{"compound": "K2PF5", "space_group": "No. 107", "method": "SevenNet-l3i5 (machine-learned potential)", "elastic stiffness coefficient c44 [GPa]": 7.65, "polycrystalline Poisson's ratio ν (Hill average)": 0.298, "isotropic aggregate VP [km s⁻¹]": 3.676, "transverse wave speed cT in a polycrystalline solid [km s⁻¹]": 1.973, "Debye temperature from elastic constants [K]": 252.1}
{"compound": "Ta2MoPd intermetallic", "space_group": "No. 123", "method": "EAM (force field)", "elastic stiffness coefficient c44 [GPa]": 93.82, "polycrystalline Poisson's ratio ν (Hill average)": 0.363, "isotropic aggregate VP [km s⁻¹]": 4.678, "transverse wave speed cT in a polycrystalline solid [km s⁻¹]": 2.167, "Debye temperature from elastic constants [K]": 281.9}
{"compound": "RbScGeBr6", "space_group": "No. 149", "method": "PBEsol", "elastic stiffness coefficient c44 [GPa]": 5.52, "largest normal-mode wavenumber at the simulation cell's Brillouin-zone center [cm⁻¹]": 253.1, "polycrystalline Poisson's ratio ν (Hill average)": 0.335, "isotropic aggregate VP [km s⁻¹]": 2.372, "transverse wave speed cT in a polycrystalline solid [km s⁻¹]": 1.182, "Debye temperature from elastic constants [K]": 120.0}
{"compound": "Pb5S2Se3", "space_group": "I4/mmm", "method": "PET-OMAD-S (machine-learned potential)", "elastic stiffness coefficient c44 [GPa]": 10.23, "polycrystalline Poisson's ratio ν (Hill average)": 0.300, "isotropic aggregate VP [km s⁻¹]": 3.135, "transverse wave speed cT in a polycrystalline solid [km s⁻¹]": 1.674, "Debye temperature from elastic constants [K]": 184.7}
{"compound": "Sr2Rh3Al intermetallic", "space_group": "No. 166", "method": "PET-OMat-S (machine-learned potential)", "elastic stiffness coefficient c44 [GPa]": 24.87, "polycrystalline Poisson's ratio ν (Hill average)": 0.327, "isotropic aggregate VP [km s⁻¹]": 4.359, "transverse wave speed cT in a polycrystalline solid [km s⁻¹]": 2.211, "Debye temperature from elastic constants [K]": 273.0}
{"compound": "CdAlBiS", "space_group": "R3m", "method": "MACE-MPA-0+D3(BJ) (machine-learned potential)", "elastic stiffness coefficient c44 [GPa]": 14.64, "polycrystalline Poisson's ratio ν (Hill average)": 0.380, "isotropic aggregate VP [km s⁻¹]": 3.680, "transverse wave speed cT in a polycrystalline solid [km s⁻¹]": 1.622, "Debye temperature from elastic constants [K]": 179.2}
{"compound": "lutetium thallium telluride LuTlTe2", "space_group": "No. 166", "method": "PET-OMAD-S (machine-learned potential)", "elastic stiffness coefficient c44 [GPa]": 28.31, "polycrystalline Poisson's ratio ν (Hill average)": 0.284, "isotropic aggregate VP [km s⁻¹]": 2.606, "transverse wave speed cT in a polycrystalline solid [km s⁻¹]": 1.432, "Debye temperature from elastic constants [K]": 150.1}
{"compound": "GaB3As3Bi", "space_group": "P3m1", "method": "PET-OMAD-S (machine-learned potential)", "elastic stiffness coefficient c44 [GPa]": 51.03, "polycrystalline Poisson's ratio ν (Hill average)": 0.258, "isotropic aggregate VP [km s⁻¹]": 5.286, "transverse wave speed cT in a polycrystalline solid [km s⁻¹]": 3.018, "Debye temperature from elastic constants [K]": 385.6}
{"compound": "Hf2CP", "space_group": "No. 194", "method": "MACE-MPA-0 (machine-learned potential)", "elastic stiffness coefficient c44 [GPa]": 136.0, "polycrystalline Poisson's ratio ν (Hill average)": 0.250, "isotropic aggregate VP [km s⁻¹]": 5.517, "transverse wave speed cT in a polycrystalline solid [km s⁻¹]": 3.187, "Debye temperature from elastic constants [K]": 425.8}
{"compound": "Na3Sc2AlSb3H3", "space_group": "No. 146", "method": "PET-MAD-S 1.6+D3(BJ) (machine-learned potential)", "remark": "doubtful: the cell is unstable against strain in DFT", "elastic stiffness coefficient c44 [GPa]": 14.79, "polycrystalline Poisson's ratio ν (Hill average)": 0.375}
{"compound": "Cs2ZnSnCl6", "space_group": "Fm-3m", "method": "PBEsol", "elastic stiffness coefficient c44 [GPa]": 11.74, "polycrystalline Poisson's ratio ν (Hill average)": 0.316, "isotropic aggregate VP [km s⁻¹]": 3.683, "transverse wave speed cT in a polycrystalline solid [km s⁻¹]": 1.909, "Debye temperature from elastic constants [K]": 208.6}
{"compound": "SrPt3Cu2 intermetallic", "space_group": "No. 191", "method": "PET-OMat-S (machine-learned potential)", "elastic stiffness coefficient c44 [GPa]": 54.19, "polycrystalline Poisson's ratio ν (Hill average)": 0.301, "isotropic aggregate VP [km s⁻¹]": 4.059, "transverse wave speed cT in a polycrystalline solid [km s⁻¹]": 2.164, "Debye temperature from elastic constants [K]": 275.7}